Y2SnGe (space group C2/m), 4 + 4 superlattice; r2SCAN+D3(BJ) (remark: doubtful: it includes the strain energy of another functional's geometry); formation energy: -0.95 eV per atom
MgCdTe2 (space group P-6m2), 2 + 2 superlattice; DFT (r2SCAN); density: 5.928 g/cm³; mean distance to the nearest neighbour: 3.006 Å; lattice constant a: 4.267 Å; lattice constant c: 13.93 Å; mean distance from Mg to its 6 nearest neighbours: 2.992 Å; mean distance from Cd to its 6 nearest neighbours: 3.041 Å